LaTi$_{2}$Ir$_{2}$ (space group I4/mmm) by DFT-r2SCAN → magnetic moment 0.00 μB/atom
Co$_{5}$Al$_{6}$ (space group Immm) by DFT-r2SCAN (remark: the magnetic order is undecided) → magnetic moment 0.00 μB/atom
RbLiHgS$_{2}$ (space group I-4m2) by DFT-r2SCAN → magnetic moment 0.00 μB/atom
Sr6Cu3N5 (space group P42mc) by DFT-r2SCAN → magnetic moment 0.00 μB/atom